LuOBr (space group R-3m) / r²SCAN+rVV10 / compression modulus 45 GPa
VMoCo2B6 (space group Amm2) / GGA-PBE / compression modulus 300 GPa
ZnLiSbO4 (space group No. 74) / r²SCAN+rVV10 / compression modulus 133 GPa
cesium potassium lanthanum fluoride Cs2KLaF6 (space group No. 225) / r²SCAN / compression modulus 31 GPa
potassium copper selenide KCu4Se3 (space group No. 123) / r²SCAN / compression modulus 46 GPa
YTh2H6 (space group I4/mmm) / r²SCAN+rVV10 / compression modulus 94 GPa
rubidium beryllium arsenide RbBeAs (space group No. 12) / r²SCAN+rVV10 / compression modulus 28 GPa
lutetium telluride Lu8Te (space group No. 189) / r²SCAN / compression modulus 52 GPa
NaPtZn2 intermetallic (space group No. 225) / r²SCAN / compression modulus 99 GPa
V4Zn5 intermetallic (space group No. 139) / r²SCAN / compression modulus 114 GPa
B2 CoHf, spin polarization neglected / r²SCAN / compression modulus 176 GPa
LiYMg2 (space group Fm-3m) / r²SCAN / compression modulus 33 GPa
AuBe5 intermetallic (space group No. 216) / r²SCAN / compression modulus 145 GPa
Zr3GeO8 (space group I-42m) / r²SCAN / compression modulus 219 GPa
Re2Ga intermetallic (space group No. 139) / GGA-PBE / compression modulus 250 GPa
cesium mercury oxide Cs2HgO2 (space group No. 139) / r²SCAN+rVV10 / compression modulus 28 GPa